Calculated properties

compound  symmetry  method  width of hyperbolic range [eV]  mean interband ε2 from 800 to 2500 nm
Hf2ZrRh3  No. 123  r2SCAN meta-GGA  0.00  41
La5PdAg4  No. 123  r2SCAN meta-GGA  0.00  21